Simulation summary

## Al4Pd2LaSi (space group P4/nmm, tetragonal)
HISS results
DOS near EF (about ±0.4 eV): 0.269 states/eV per atom

## GaBiO3 (space group Pmc21, orthorhombic), neutral oxygen vacancy (site 1 of 3), supercell of 30 atoms
DFT (r2SCAN) results
calculated width of the largest electronic gap close to EF: 1.537 eV
calculated energy gap between occupied and unoccupied states: 1.537 eV

## AlNiCo2 (space group I-4m2, tetragonal)
DFT (r2SCAN) results
remark: doubtful: it includes the strain energy of another functional's geometry
E_form: -0.25 eV per atom

## UOSe (uranium oxide selenide) (space group P4/nmm, tetragonal), neutral uranium vacancy, relative to the pure elements, supercell of 24 atoms
DFT (r2SCAN) results
remark: doubtful: it includes the strain energy of another functional's geometry
E_f: 2.66 eV

## NiRhInCo5 (space group Pm, monoclinic)
HSE12s results
calculated E_gap: 0.00 eV

## KLiS (space group P63/mmc)
hybrid DFT (HSE06) results
calculated width of the largest electronic gap close to EF: 3.828 eV
calculated energy gap between occupied and unoccupied states: 3.828 eV

## orthorhombic NbCaO3, (100) face, t_film = 8.5 Å
DFT (PBEsol) results
WF: 2.97 eV

## Ga2Pd2ScLa (space group P-3m1, trigonal), (10-10) face, t_film = 3.8 Å
hybrid DFT (HSE06) results
remark: doubtful
DOS near EF (about ±0.2 eV): 0.884 states/eV per atom

## Ru2LaGeN (space group Cmcm, orthorhombic)
rev-vdW-DF2 results
DOS near EF (about ±0.2 eV): 0.476 states/eV per atom

## Pd2AuAgSn4 (space group P2/m), neutral Au-on-Pd antisite (next to 2 Au and 6 Sn), 32-atom cell
DFT (PBEsol) results
DOS near EF (about ±0.4 eV): 0.353 states/eV per atom

## RhFe4Zr5 (space group P4/mmm, tetragonal), (110) face, t_film = 4.5 Å
hybrid DFT (HSE06) results
DOS near EF (about ±0.2 eV): 0.488 states/eV per atom
degree of spin polarisation around EF: -12.37 %
maximum atom-resolved spin moment: 2.929 μ_B

## Na6CdGe2 (space group C2/m), (010) surface, 5.2 Å film
HSE12s results
DOS near EF (about ±0.2 eV): 0.198 states/eV per atom

## Ga2Ni3Sc (space group P63/mmc, hexagonal), (10-10) face, t_film = 7.0 Å
SCAN+rVV10 results
DOS near EF (about ±0.2 eV): 0.763 states/eV per atom

## CaBaGe (space group Pnma, orthorhombic), (100) face, t_film = 17.0 Å
r²SCAN+SOC results
remark: doubtful: it includes the strain energy of another functional's geometry
E_surf: 0.91 J m-2

## Al3FeTi3Si2 (space group P-62m, hexagonal)
DFT (PBEsol) results
DOS near EF (about ±0.4 eV): 0.756 states/eV per atom
Hill-averaged shear modulus GH: 81.88 GPa
E_VRH: 205.4 GPa
second-order elastic constant C11: 232.1 GPa
second-order elastic constant C12: 95.02 GPa
second-order elastic constant C13: 96.82 GPa

## V5Co8 (space group R-3m), (10-11) surface, 7.8 Å film
DFT (PBEsol) results
remark: doubtful
average nearest-neighbor distance: 2.326 angstrom
film thickness measured between the outermost atomic centers: 7.196 angstrom
minimum nearest-neighbour distance: 2.239 angstrom